DFT results

compound & case & theory & remark & ⁶⁷Zn quadrupolar coupling constant C_Q [MHz] & η (EFG) \\
\hline
amorphous InGaZnO4 & Zn atom (neighbours O at 1.94, 1.96, 1.97 and 2.13 Å; nearest metal Zn at 2.87 Å; 2.11 Å from the defect) at an O vacancy (charge +2; the missing O was bonded to 1 In and 3 Zn; nearest metals Zn at 2.0 Å, Zn at 2.1 Å, In at 2.3 Å, Zn at 2.6 Å and In at 3.2 Å) & DFT (r2SCAN) & such values missed their lab check; a learned potential made the glass & 23.0 & 0.81 \\